First-principles data

When InS (P63/mmc) (on the lattice of InSe) is calculated with PET-OMAD-S+D3(BJ) (machine-learned potential), the lowest zone-center optical phonon frequency (negative if imaginary) is 17.45 cm⁻¹. When Li₂AuAgSn₂ (P6̄m2, #187) (-2% biaxial strain in the (0001) plane) is calculated with LDA, the (0001) out-of-plane strain is 0.766 %. When TaTiRu₂Rh₂Co₂ (Pmmm, #47) (+1.2% biaxial strain in the (001) plane) is calculated with optB88-vdW, the electronic DOS in a window of about ±0.2 eV centered on the Fermi energy is 1.007 states/eV per atom. When InAl₂GaN₃Sb (P1, #1) is calculated with r²SCAN, the electronic DOS in a window of about ±0.4 eV centered on the Fermi energy is 0.129 states/eV per atom. We ran MACE-MPA-0 (machine-learned potential) on Sc3In2N5 (I4/mmm) (+0.75% biaxial strain in the (110) plane) and found that its V/N is 12 Å3/atom. We ran PET-OMat-S (machine-learned potential) on Al₄Hf₃C₆ (R3̄m, #166) and found that its V/N is 12 Å3/atom. We ran GFN1-xTB (tight binding) on In3GaAl2P6 (P3m1) and found that its lowest zone-center optical phonon frequency (negative if imaginary) is 34.38 cm⁻¹. We ran optB86b-vdW on Pb2HgSe3 (P-3m1) and found that its electronic DOS in a window of about ±0.4 eV centered on the Fermi energy is 0.601 states/eV per atom.